Computed values

r²SCAN and HSE06 predicts that Y2Cu2O5 (space group Pna21) has a highest electromechanical coupling k² in the thickness-shear mode of 0.0 %, a maximum effective transverse piezoelectric stress constant of a clamped thin film of 0.11 C/m² and a highest figure of merit for piezoelectric energy harvesting of 0.1 GPa.
r²SCAN+rVV10 and r²SCAN predicts that La2Se2S (space group Cmc21) has a highest electromechanical coupling k² in the thickness-shear mode of 2.9 %, a maximum effective transverse piezoelectric stress constant of a clamped thin film of 0.62 C/m² and a highest figure of merit for piezoelectric energy harvesting of 2.3 GPa.
r²SCAN+rVV10 and r²SCAN gives CaSn3S4 (space group Pm) a highest electromechanical coupling k² in the thickness-shear mode of 10.5 %, a maximum effective transverse piezoelectric stress constant of a clamped thin film of 1.06 C/m² and a highest figure of merit for piezoelectric energy harvesting of 2.9 GPa.
r2SCAN gives Ag3TiF7 (space group R3m) a highest electromechanical coupling k² in the thickness-shear mode of 1.9 %, a maximum effective transverse piezoelectric stress constant of a clamped thin film of 0.38 C/m² and a highest figure of merit for piezoelectric energy harvesting of 1.7 GPa.
r2SCAN predicts that CaMg2WN4 (space group Pmn21) has a highest electromechanical coupling k² in the thickness-shear mode of 13.9 %, a maximum effective transverse piezoelectric stress constant of a clamped thin film of 1.35 C/m² and a highest figure of merit for piezoelectric energy harvesting of 17.6 GPa.
r2SCAN gives ordered ZnTe0.5S0.5 (space group Cm) a highest electromechanical coupling k² in the thickness-shear mode of 0.0 %, a maximum effective transverse piezoelectric stress constant of a clamped thin film of 0.05 C/m² and a highest figure of merit for piezoelectric energy harvesting of 0 GPa.
r2SCAN gives CuInAl4S8 (space group R3m) a highest electromechanical coupling k² in the thickness-shear mode of 0.1 %, a maximum effective transverse piezoelectric stress constant of a clamped thin film of 0.08 C/m² and a highest figure of merit for piezoelectric energy harvesting of 0.07 GPa.
r2SCAN predicts that Cu2CdSiSeS3 (space group Cm) has a highest electromechanical coupling k² in the thickness-shear mode of 2.5 %, a maximum effective transverse piezoelectric stress constant of a clamped thin film of 0.30 C/m² and a highest figure of merit for piezoelectric energy harvesting of 1.0 GPa.
r2SCAN gives wurtzite Ge0.5Si0.5 (space group P63mc) a highest electromechanical coupling k² in the thickness-shear mode of 0.0 %, a maximum effective transverse piezoelectric stress constant of a clamped thin film of 0.02 C/m² and a highest figure of merit for piezoelectric energy harvesting of 0 GPa.
r²SCAN+U and HSE06 gives Ca4MgNi3Si8O24 (space group C2) a highest electromechanical coupling k² in the thickness-shear mode of 0.0 %, a maximum effective transverse piezoelectric stress constant of a clamped thin film of 0.06 C/m² and a highest figure of merit for piezoelectric energy harvesting of 0.05 GPa.
r2SCAN predicts that SrAl2As2O7 (space group R32) has a highest electromechanical coupling k² in the thickness-shear mode of 3.9 %, a maximum effective transverse piezoelectric stress constant of a clamped thin film of 0.47 C/m² and a highest figure of merit for piezoelectric energy harvesting of 3.2 GPa.
r²SCAN+rVV10 and r²SCAN predicts that C12H6N4O2Zn (space group Pc) has a highest electromechanical coupling k² in the thickness-shear mode of 3.2 %, a maximum effective transverse piezoelectric stress constant of a clamped thin film of 0.26 C/m² and a highest figure of merit for piezoelectric energy harvesting of 2.3 GPa.